First-principles data

rVV10 predicts that S₂Te₂VW (space group P3m1, #156) has a density of states within about 0.2 eV of the Fermi level of 0.337 states/eV per atom, a spin polarisation near the Fermi level of -70.54 %, a shear modulus (Hill average) of 22.92 GPa, a Young's modulus (Hill average) of 58.90 GPa, an elastic constant C11 of 144.6 GPa and an elastic constant C12 of 36.72 GPa.

mBEEF predicts that B₄HfTa (space group Pmmm, #47) (on the lattice of HfZrB4) has a density of states within about 0.2 eV of the Fermi level of 0.248 states/eV per atom.